compound & system & functional & remark & reaction energy of the ligand's uptake [eV] \\
\hline
amorphous AlF$_3$ & reaction AlCl2* + F* + SiCl4(g) → AlCl3* + SiFCl3(g) at a top Al atom (originally bonded to 5 F), cell area 1.39 nm² & RPBE//r²SCAN+rVV10 & not checked against measurements; a state may be metastable; one site of one small amorphous model & 0.52 \\